formula, symmetry, theory, energy above hull (E_hull) [meV/atom], cohesive energy of the solid [eV/atom], density [g cm⁻³], spin-orbit-corrected formation energy per atom [eV/atom]
K2Hg2CdTe4, C2/m, r2SCAN+rVV10, 47, 2.24, 6.14, -0.613